## CsAlF<sub>4</sub> (space group P-62m)
DFT-r2SCAN results
ab-plane effective electron mass: 0.52 mₑ
effective electron mass in the c direction: 0.72 mₑ

## CaV<sub>2</sub>(P<sub>2</sub>O<sub>7</sub>)<sub>2</sub> (space group P-1)
r²SCAN+U results
electron effective mass at 10° from [11−1]: 18 mₑ

## C4H7NO2S (space group P212121)
r²SCAN+rVV10 results
effective electron mass in the c direction: 4.9 mₑ
b-axis electron effective mass: 5.5 mₑ
electron effective mass along [100]: 7.7 mₑ

## Ba<sub>2</sub>SrCr<sub>2</sub>O<sub>8</sub> (space group P1)
r²SCAN+U results
electron effective mass at 10° from [1−10]: 9.4 mₑ
electron effective mass at 18° from [10−1]: 14 mₑ
electron effective mass at 3° from [111]: 20 mₑ